DFT results

RbLaCdTe₃ in Cmcm; r2SCAN+rVV10; modulus of elasticity in shear 10 GPa; Young's modulus (Y) 25 GPa
LuCu4Al8 in I4/mmm; r2SCAN; modulus of elasticity in shear 73 GPa; Young's modulus (Y) 180 GPa
Cd₄Te₂SeS in I4̄2m; r2SCAN+rVV10; modulus of elasticity in shear 14 GPa; Young's modulus (Y) 38 GPa
CuSbS in Pmn2₁; r2SCAN; modulus of elasticity in shear 23 GPa; Young's modulus (Y) 64 GPa
Y₃Ru in Pnma; PBEsol; modulus of elasticity in shear 29 GPa; Young's modulus (Y) 76 GPa
TiV₂O₄ in C2/m; r2SCAN; modulus of elasticity in shear 91 GPa; Young's modulus (Y) 231 GPa
Sc₃NbPd₁₂ in Im3̄m; r2SCAN; modulus of elasticity in shear 82 GPa; Young's modulus (Y) 212 GPa
Mn₄Nb₂O₉ in P3̄c1; r2SCAN; modulus of elasticity in shear 52 GPa; Young's modulus (Y) 140 GPa
NiSO₄ in Cmcm; r2SCAN+U+rVV10; modulus of elasticity in shear 62 GPa; Young's modulus (Y) 153 GPa
Dy₄MgS₇ in Cm; r2SCAN; modulus of elasticity in shear 40 GPa; Young's modulus (Y) 103 GPa
Ti₇Sn₃H₂ in Cmmm; r2SCAN; modulus of elasticity in shear 49 GPa; Young's modulus (Y) 128 GPa
U₂RuC₂ in I4/mmm; r2SCAN; modulus of elasticity in shear 51 GPa; Young's modulus (Y) 140 GPa
NbMn₂Ni₉ in P4/mmm; r2SCAN; modulus of elasticity in shear 100 GPa; Young's modulus (Y) 256 GPa
Bi2MgTiO6 in R3; r2SCAN; modulus of elasticity in shear 44 GPa; Young's modulus (Y) 115 GPa
thortveitite-type Cd₂As₂O₇ in C2/m; r2SCAN; modulus of elasticity in shear 36 GPa; Young's modulus (Y) 96 GPa
MnZr₄(PO₄)₆ in R3̄; r2SCAN; modulus of elasticity in shear 45 GPa; Young's modulus (Y) 118 GPa
MgNi₄As₂ in P4₂/mnm; PBEsol; modulus of elasticity in shear 43 GPa; Young's modulus (Y) 119 GPa
Ag₂MgSiTe₄ in I4̄2m; r2SCAN; modulus of elasticity in shear 14 GPa; Young's modulus (Y) 38 GPa
Ti9SnO20 in C2/m; r2SCAN; modulus of elasticity in shear 102 GPa; Young's modulus (Y) 262 GPa
In₄Se₃S₂ in C2/m; r2SCAN+rVV10; modulus of elasticity in shear 27 GPa; Young's modulus (Y) 69 GPa
In₃CrF₆ in R3̄; r2SCAN; modulus of elasticity in shear 9 GPa; Young's modulus (Y) 23 GPa
Ho₄C₂As in Cmcm; r2SCAN; modulus of elasticity in shear 66 GPa; Young's modulus (Y) 164 GPa
Ti₆MoCo₅ in Immm; r2SCAN; modulus of elasticity in shear 87 GPa; Young's modulus (Y) 221 GPa
BaPtO₃ in P6₃mc; r2SCAN; modulus of elasticity in shear 28 GPa; Young's modulus (Y) 74 GPa